Calculated properties

Compound, Space group, Functional, Result
Zr₄ON, "C2/c, no. 15", r2SCAN, Zr–N nearest-neighbor distance 2.24 Å; Zr–O nearest-neighbor distance 2.27 Å
Ta₂TeSe₂, "C2/m, no. 12", HSE06, theoretical band gap Eg 0.00 eV
Cu₆AlSn, "Pmm2, no. 25", r2SCAN, Sn 5p orbital occupancy per atom 3.4; Sn 5p-band center vs. EF (occupied states) -4.18 eV
CaRh4Ga6, P-6m2, r2SCAN, unscreened free-carrier plasma energy ħω_p 4.14 eV; minimum unscreened ħω_p over polarizations 2.99 eV; energy of the lowest plasmon mode 14.85 eV; plasmonic figure of merit −ε′/ε″ at 633 nm 0.34; total solar absorptance of an opaque surface 33 %; light transmittance τv of a 10 nm layer 24 %
Ca₂Rh₃ZnAs₄, "P4̄m2, no. 115", r2SCAN, Re εr at 633 nm wavelength -4.3; imaginary part of the dielectric constant at a wavelength of 633 nm 9.0
C₄H₄ClCuN₂S, "P1̄, no. 2", r²SCAN+rVV10, mean Cu Bader volume 14.3 Å3; mean C Bader volume 9.1 Å3; mean N Bader volume 13.1 Å3; mean H Bader volume 4.7 Å3; mean S Bader volume 24.3 Å3; mean Cl Bader volume 32.4 Å3
LiTl₂CoF₆, "Immm, no. 71", r²SCAN+U, me*[100] 12 m_0
Pd2GaTe3, P-3m1, r²SCAN+rVV10, ε2^inter(0.5 eV) 54; ε2^inter(0.75 eV) 57; ε2^inter(1 eV) 61; ε2^inter(1.25 eV) 64; ε2^inter(1.5 eV) 40; ε2^inter(2 eV) 25
FePt₄, "C2, no. 5", r2SCAN, plasma frequency 3.91 eV; rms band velocity at the Fermi level 3.78 ×10⁵ m/s; product of resistivity and mean free path 15.2 ×10⁻¹⁶ Ω m²; plasma frequency along the direction where it is lowest 3.68 eV; Drude plasma energy (maximum over directions) 4.04 eV; best-axis ρλ 13.9 ×10⁻¹⁶ Ω m²
K2TlPuCl6, P21/c, r²SCAN+U, net spin moment 0.50 μB/atom
Li₂FePuO₆, "R3, no. 146", r²SCAN+U, Fe spin moment magnitude (with SOC) 3.91 μB; Pu spin moment magnitude (with SOC) 1.43 μB; total spin magnetization with SOC 5.94 μB per formula unit
HfCoRu₂B, "P4/mmm, no. 123", r2SCAN, Hf 5d orbital occupancy per atom 2.7; Hf 5d-band center vs. EF (occupied states) -2.80 eV; Co 3d orbital occupancy per atom 7.7; Co 3d-band center vs. EF (occupied states) -2.42 eV; Ru 4d orbital occupancy per atom 7.3; Ru 4d-band center vs. EF (occupied states) -2.77 eV